Computed values

| compound | system | theory | remark | log10 of the net rate per site in s⁻¹, ignoring competing reactions (150 °C) | log10 of the net rate per site in s⁻¹, ignoring competing reactions (250 °C) | log10 of the net rate per site in s⁻¹, ignoring competing reactions (350 °C) |
|---|---|---|---|---|---|---|
| bare NiSi(010) surface, indexed in Pnma with b as the shortest axis | reaction Ru(tmm)(CO)3 → Ru(tmm)(CO)2* + CO* (Ru(tmm)(CO)3 = tricarbonyl(trimethylenemethane)ruthenium) at a full inhibitor layer of butanethiol (bound by BuSH → C4H9S* + H*; 4.4 per nm²), less one molecule per cell,, 1.13 nm² cell, gas at 10 Pa | transition-state theory on r²SCAN+rVV10 | not checked against measurements; the product can fall back, so it assumes a further step that takes 1 s; the reference layer relaxed to a lower form; the slab has a lower form; with estimated vibrations | -25.3 | -21.0 | -19.0 |